DFT results

At the ωB97M-V/SMD//B3LYP-D4 level, the second transition state in the aqueous cleavage of the Ga-O bond of Ga(OH)2(H2O)-OIn(OH)2(H2O) (a cluster model of an oxide of In, Ga, Zn or Sn, such as IGZO or ITO) by HCl (3 further explicit waters, etchant at 1 mol/L, its parts already together, a path on which the metal first binds the new group; at this point: Ga-O breaks) shows a Ga-O Wiberg bond order (bond to the leaving group) of 0.09, an IAO atomic charge at the Ga centre of 1.19 e and an IAO charge q(O) of the leaving atom of -0.94 e.